Simulation summary

According to r2SCAN meta-GGA, O4PaPu in I4_1/amd has a Pa–O nearest-neighbor distance of 2.31 Å and a Pu–O nearest-neighbor distance of 2.41 Å.
At the r2SCAN meta-GGA level, AgBa3O6Pd in R-3c shows a ρλ figure of merit along the worst transport axis of 233 ×10⁻¹⁶ Ω m² and a spin polarisation of the current of -100 %.
According to r2SCAN meta-GGA, NiSiV6 in Pm-3 has a mean Bader charge on vanadium atoms of 0.49 e, a mean Bader charge on nickel atoms of -1.46 e and a mean Bader charge on silicon atoms of -1.50 e.
According to r2SCAN meta-GGA, Fe4Ir3Ru in I4/mmm has a largest local spin moment inside an integration sphere of 3.31 μB and a min E(other magnetic orders) − min E(altermagnetic orders) of -118 meV per magnetic atom.
At the r2SCAN meta-GGA level, GdO6Y3 in C2 shows an elastic shear modulus of 64.0 GPa, a modulus of elasticity of 168 GPa, a transverse contraction ratio of 0.31, a ρ of 5.71 g/cm³, a bulk modulus B of 147 GPa and a universal anisotropy factor AU of 0.11.
According to r2SCAN meta-GGA, In3La3Rh2 in C2/m has a partial DOS of La 5d states at EF per eV and La atom of 0.51, a partial DOS of La 4f states at EF per eV and La atom of 0.079, a partial DOS of Rh 4d states at EF per eV and Rh atom of 0.26, a partial DOS of In 5s states at EF per eV and In atom of 0.029 and a partial DOS of In 5p states at EF per eV and In atom of 0.40.
At the r²SCAN+rVV10 level, PS4Sb in P2_1/m shows an average Bader volume of Sb of 23.2 Å3, an average Bader volume of P of 10.1 Å3 and an average Bader volume of S of 29.1 Å3.
At the r2SCAN meta-GGA level, Co3Ru in P63/mmc shows a magnitude of e²qQ/h at the Ru site of 9.68 MHz and a highest pure quadrupole resonance frequency of ruthenium of 2.90 MHz.
According to r²SCAN+U, BaMnO6Pu in P-31c has an energy above the hull (EAH) of 78 meV per atom and a ρ of 6.30 g/cm³.
At the r2SCAN meta-GGA level, AlAu2Ba2 in C2/m shows an elastic shear modulus of 10.4 GPa, a modulus of elasticity of 28.1 GPa, a transverse contraction ratio of 0.35, a ρ of 7.56 g/cm³, a bulk modulus B of 29.0 GPa and a universal anisotropy factor AU of 1.5.
According to HSE06 hybrid DFT, Cs2K2Sb2Zn in R-3m has a calculated min. direct gap of 1.51 eV, a calculated band gap including spin-orbit coupling of 1.33 eV and a calculated min. direct gap (incl. SOC) of 1.33 eV.
At the r2SCAN meta-GGA level, Ca2Rh2Zn in Immm shows a wavelength of the dip in reflectivity of 440 nm and a R_min at the reflectivity dip of 44 %.